DFT results

Within r²SCAN+rVV10, a parallel bilayer of WSi2N4 on MoSi2N4 with its upper layer shifted 7/12 of the cell's long diagonal from AbBcBbA AbBcBbA stacking (sites lettered from the bottom, anions in capitals, strained to a common lattice, AbBcBbA BcCaCcB is at 1/3) (remark: not checked against measurements) is found to have an energy relative to AbBcBbA BcCaCcB stacking of 6.97 meV per unit cell, an interlayer spacing between the facing atomic planes of 3.043 Å and an electrostatic potential step (vacuum above minus below) of -85.6 mV.

a parallel bilayer of WSi2N4 in AbBcBbA AbBcBbA stacking (site order: bottom to top, uppercase = anion) was studied in HSE06-D3(BJ) on r²SCAN+rVV10 geometries (remark: not checked against measurements; sensitive to the layer spacing, which this method didn't relax), where its energy relative to AbBcBbA BcCaCcB stacking equals 92.59 meV per unit cell.